Calculated properties

compound & space group & method & result \\
\hline
Zr21S8 & I4/m, #87 & r²SCAN & density ρ 6.28 g/cm³; energy relative to competing phases 12 meV per atom; crystal binding energy relative to isolated atoms 5.96 eV atom⁻¹; DOS at E_F 0.72 per eV per atom \\
Er3ZrN4 & Cmmm & r²SCAN & density ρ 10.09 g/cm³; energy relative to competing phases 2 meV per atom; DOS at E_F 0.14 per eV per atom \\